Computed values

TASK predicts that Al on In's site with added H near the interface of amorphous Al2O3 on bixbyite In2O3(001) (6.6 Å into the bixbyite In2O3 from interface 1) (remark: one site in one model; one charge is only metastable; its depth differs with its charge; the same calculation in HSE06 missed its lab check) has a (+3/+1) charge-transition level measured from the valence-band top of bixbyite In2O3 of -0.17 eV and a (+2/+1) charge-transition level measured from the valence-band top of bixbyite In2O3 of -0.55 eV.